DFT results

gaseous tBu, name: tert-butyl radical by r²SCAN-D4//ωB97X-D3(BJ) → adiabatic ionization energy 6.78 eV
SiI2OH* → SiI2* + OH* on Ru/Si-terminated RuSi(110) with the CsCl structure by r²SCAN+rVV10//rev-vdW-DF2 (remark: the same calculation in rev-vdW-DF2 missed its lab check; the top lies below the separated reactants or products) → E_a from the adsorbed reactant 1.42 eV
electron-induced heterolytic cleavage of gas-phase GaS into the Ga cation and the S anion by r²SCAN-D4//ωB97X-D3(BJ) (remark: not checked against measurements) → thermochemical threshold E_th(0 K) 7.81 eV
amorphous In-Ga-Zn-O (In:Ga:Zn = 5:1:3), O atom (bonded to 2 In and 2 Zn at 1.93 to 2.24 Å), defect-free, melt-quenched sample 3 by HSE06 on r²SCAN geometries (remark: such values missed their lab check; a learned potential made the glass) → oxygen-17 quadrupolar coupling C_Q -2.98 MHz
beta-Ga2O3 (C2/m), Li on Ga's site, on the Ga site with 4 O neighbours at a mean 1.84 Å, net spin 2 μB at charge 0 and 1 μB at charge -1 by r2SCAN meta-GGA (remark: this method missed its lab check) → transition level ε(0/-) measured from the VBM 0.61 eV, transition level ε(0/-) measured down from the CBM 2.41 eV
W(110) with 5.3 Cl/nm² on the terrace, etch step *WCl4 + *Cl → WCl5(g) (the W is an adatom, and takes Cl from the terrace), 1.13 nm² supercell by r²SCAN+rVV10 → ΔZPE of the barrier -0.01 eV
amorphous Si3N4 with 4.3 NH2 and 4.3 NH per nm², reaction N-H* + Ru(EtCp)(NC4H4) → N-Ru(EtCp)* + pyrrole (Ru(EtCp)(NC4H4) = (ethylcyclopentadienyl)(pyrrolyl)ruthenium) at a full inhibitor layer of acetylacetone (enol) (bound by Hacac + NH2* → C5H7O2* + NH3; 3.4 per nm²), less one molecule per cell,, 1.16 nm² cell, gas at 10 Pa by transition-state theory on HSE06-D3(BJ)//r²SCAN+rVV10 (remark: not checked against measurements; its edge-sharing tetrahedra may be unusually reactive; one patch of a glass that a learned potential made; the slab has a lower form; with estimated vibrations) → E_a(from adsorbed state, 250 °C) in the Arrhenius rate law 2.57 eV, log10 of the forward rate constant from the adsorbed state (s⁻¹) at 250 °C -12.5, log10 of the backward rate constant (s⁻¹) at 250 °C 9.8, log10 of the reaction probability at 250 °C -23.7
Cu vacancy on Al-terminated C2/m CuAl(11-1), top atoms rearranged to the lowest-energy geometry found in the as-cut cell, unit cell with β = 125° by PBEsol + transition-state theory with r²SCAN vibrations (remark: the same calculation in r2SCAN missed its lab check on pure metals' adatoms; its lowest form is Al vacancy plus Al on Cu's site; a lower path may exist; this form of the face wouldn't be stable in equilibrium) → log10 D_defect (cm²/s) at 300 °C, ⊥ [1-10] -18.4
reaction P(SH)3(g) + e⁻ → P(SH)2(g) + SH⁻(g) by CCSD(T)//ωB97X-D3(BJ) (remark: not checked against measurements) → thermochemical threshold E_th(0 K) 0.31 eV
the aqueous cleavage of the Si-O bond of Si(OH)2F-OSiH3 (a cluster model of SiO2) by NH2OH (by its O), 3 further explicit waters, etchant at 1 mol/L, associative path by r²SCAN-D4/SMD//B3LYP-D4 (remark: this method missed its lab check) → Gibbs energy of activation at 25 °C taken as the largest increase from the reactants or any preceding minimum 70.3 kJ/mol, log10 of the Eyring rate constant per bond (s⁻¹) at 25 °C and 1 M etchant 0.5
gas-phase formation of AlH(SiHCl2)(CH3) and CH4 from AlH(CH3)2 and SiH2Cl2 by silylation by transition-state theory with Eckart tunneling on PW6B95-D3(BJ)//ωB97X-D3(BJ) (remark: not checked against measurements) → decadic logarithm of the reaction rate constant in cm³ per molecule per second at 100 °C in the high-pressure limit -30.4, decadic logarithm of the reaction rate constant in cm³ per molecule per second at 200 °C in the high-pressure limit -27.1, decadic logarithm of the reaction rate constant in cm³ per molecule per second at 300 °C in the high-pressure limit -24.9, decadic logarithm of the reaction rate constant in cm³ per molecule per second at 400 °C in the high-pressure limit -23.3
boron-doped amorphous silica (4 B per 15 Si, Si30B8O72 supercell), reaction Si-O + H2O → Si-OH + H-O of one molecule with one Si-O bond, bond with min. E_TS among those tested by r²SCAN on r²SCAN+rVV10 geometries (remark: barely checked against measurements; the glass is a bond-switching model; probably about 0.2 eV too low, to judge by coupled cluster on molecules) → transition-state energy above the molecule's lowest state beside the bond 0.56 eV